DFT-r2SCAN predicts that BaRh6B4 [P6/mmm, no. 191] has a ΔEf of -0.42 eV/atom.
DFT-r2SCAN predicts that PbBrF [Pnma, no. 62] has a ΔEf of -1.85 eV/atom.
DFT-r2SCAN predicts that AgPdF6 [P-1, no. 2] has a ΔEf of -1.41 eV/atom.
r2SCAN+rVV10 predicts that RbTe [Pmma, no. 51] has a ΔEf of -1.00 eV/atom.
r2SCAN+rVV10 gives KBe2ReN4 [P3] a ΔEf of -0.62 eV/atom.
DFT-r2SCAN predicts that Cs3Co2(ClO4)Cl6 [Cmm2, no. 35] has a ΔEf of -1.25 eV/atom.
r2SCAN+rVV10 predicts that AuInP2 [C2221, no. 20] has a ΔEf of -0.10 eV/atom.
r2SCAN+U+rVV10 predicts that Ca2Mn2AsCl5 [R-3m, no. 166] has a ΔEf of -1.88 eV/atom.
DFT-r2SCAN predicts that KCuFeSe2 [P21/c, no. 14] has a ΔEf of -0.71 eV/atom.
DFT-r2SCAN predicts that Li7Ir2 [P-3m1, no. 164] has a ΔEf of 0.03 eV/atom.
DFT-HSE06 gives Cu2Ni2MnF10 [P42/mnm, no. 136] a ΔEf of -2.30 eV/atom.
DFT-PBE gives ScCrC2 [P63/mmc, no. 194] a ΔEf of -0.35 eV/atom.
When Mg3N2 (Ia-3) is measured, the formation enthalpy is -0.95488 eV/atom (298 K). DFT-PBE predicts that Mg3N2 [R-3c] has a ΔEf of -0.69 eV/atom.
In experiments on GaTe (C2/m), the formation enthalpy is -78 kJ/mol (298 K, calorimetry). r2SCAN+D4 predicts that hexagonal GaTe [P63/mmc, no. 194] has a ΔEf of -0.42 eV/atom.
r2SCAN+rVV10 gives Rb2SbBr6 [Fm-3m] a ΔEf of -1.26 eV/atom.
r2SCAN+U predicts that Fe2As2O7 [C2, no. 5] has a ΔEf of -1.52 eV/atom.